Calculated properties

vdW-DF2 gives orthorhombic RuAu3 [Cmmm] a density of states within about 0.2 eV of the Fermi level of 0.876 states/eV per atom and a mean Fermi velocity of 3.427 10⁵ m/s.
PBEsol+SOC predicts that TaGe2 [P6222] (+2.25% shear strain between [0001] and [1-100]) has a density of states within about 0.2 eV of the Fermi level of 0.369 states/eV per atom.
LDA predicts that cubic TaO [Fm-3m] has a density of states within about 0.2 eV of the Fermi level of 0.629 states/eV per atom and a mean Fermi velocity of 8.289 10⁵ m/s.
LDA gives D022 VAl3 [I4/mmm] (+1.6% uniaxial strain along [100], other dimensions held) a density of states within about 0.2 eV of the Fermi level of 0.254 states/eV per atom, a mean Fermi velocity of 1.984 10⁵ m/s, an energy relative to the unstrained cell of 2.704 meV/atom and a uniaxial stress, positive in tension of 3.818 GPa.
PBEsol gives ScSe [P-6m2] a density of states within about 0.2 eV of the Fermi level of 1.360 states/eV per atom, a mean Fermi velocity of 2.315 10⁵ m/s, a Drude plasma energy (mean over directions) of 3.775 eV, a Drude plasma energy (in the basal plane) of 3.944 eV, a Drude plasma energy (along c) of 3.413 eV and a resistivity times mean free path, ρλ (mean over directions) of 10.29 10⁻¹⁶ Ω m².
PBEsol gives tetragonal V5RhAl2 [P-4m2] a density of states within about 0.2 eV of the Fermi level of 0.766 states/eV per atom, a shear modulus (Hill average) of 96.89 GPa, a Young's modulus (Hill average) of 248.4 GPa, an elastic constant C11 of 335.3 GPa, an elastic constant C12 of 120.4 GPa and an elastic constant C13 of 103.5 GPa.
HSE06 gives rhombohedral Hf2Mn3Ga [R-3m] a density of states within about 0.2 eV of the Fermi level of 0.460 states/eV per atom, a shear modulus (Hill average) of 76.11 GPa, a Young's modulus (Hill average) of 200.0 GPa, an elastic constant C11 of 322.3 GPa, an elastic constant C12 of 173.6 GPa and an elastic constant C13 of 100.5 GPa.
PBEsol gives orthorhombic Nb5Ni [Cmmm] ((001)-plane biaxial strain: +1%) a density of states within about 0.2 eV of the Fermi level of 1.006 states/eV per atom, an energy relative to the unstrained cell of 2.902 meV/atom and a mean in-plane stress, positive in tension of 2.686 GPa.
optB88-vdW gives trigonal Hf3S2Se3Te [P3m1] ((0001)-plane biaxial strain: -1.6%) a density of states within about 0.2 eV of the Fermi level of 0.179 states/eV per atom.
r2SCAN gives WTaAl2 [Cmmm] (on the lattice of TiTaAl2) a density of states within about 0.2 eV of the Fermi level of 0.567 states/eV per atom and a mean Fermi velocity of 5.849 10⁵ m/s.
WC gives CaYS2 [P4/mmm] a density of states within about 0.2 eV of the Fermi level of 0.291 states/eV per atom and a mean Fermi velocity of 7.835 10⁵ m/s.
WC predicts that orthorhombic CoB [Pnma] (applied [001]–[010] shear of +4.5%) has a density of states within about 0.2 eV of the Fermi level of 0.224 states/eV per atom.
HISS predicts that cubic FePdRhGe [F-43m] has a density of states within about 0.2 eV of the Fermi level of 0.544 states/eV per atom, a spin polarisation near the Fermi level of -34.86 % and a largest spin moment on one atom of 3.590 μB.
HSE06 gives tetragonal YTiInAl [P4mm] (in the YScInAl lattice) a density of states within about 0.2 eV of the Fermi level of 0.384 states/eV per atom, a spin polarisation near the Fermi level of 0.53 % and a largest spin moment on one atom of 1.417 μB.
r2SCAN gives RuRh3 [I4/mmm] a density of states within about 0.2 eV of the Fermi level of 1.182 states/eV per atom, a mean Fermi velocity of 4.999 10⁵ m/s, a Drude plasma energy (mean over directions) of 8.759 eV, a Drude plasma energy (in the basal plane) of 8.984 eV, a Drude plasma energy (along c) of 8.290 eV and a resistivity times mean free path, ρλ (mean over directions) of 3.931 10⁻¹⁶ Ω m².
WC predicts that HfTiNbGe [P4mm] has a density of states within about 0.2 eV of the Fermi level of 0.758 states/eV per atom and a mean Fermi velocity of 3.342 10⁵ m/s.
TM predicts that tetragonal HfNiSi [I4/mmm] has a density of states within about 0.2 eV of the Fermi level of 0.635 states/eV per atom.
r2SCAN predicts that orthorhombic Ti2MoSn [Cmcm] has a density of states within about 0.2 eV of the Fermi level of 0.392 states/eV per atom.
r2SCAN+D3(BJ) predicts that Zr2CSi [Pmc21] has a density of states within about 0.2 eV of the Fermi level of 0.226 states/eV per atom.
OFR2 predicts that trigonal TaNb3W2C3 [P3m1] has a density of states within about 0.2 eV of the Fermi level of 0.384 states/eV per atom.
AM05+U gives monoclinic Ca4Pt [P2/m] a density of states within about 0.2 eV of the Fermi level of 0.678 states/eV per atom.
HSE12 predicts that tetragonal CuInSn [P4/nmm] has a density of states within about 0.2 eV of the Fermi level of 0.322 states/eV per atom.
PBEsol gives orthorhombic Ti2Ru2C3N [Cmmm] a density of states within about 0.2 eV of the Fermi level of 0.658 states/eV per atom.
PBEsol predicts that tetragonal CaGeO2S [P4mm] has a density of states within about 0.2 eV of the Fermi level of 0.129 states/eV per atom.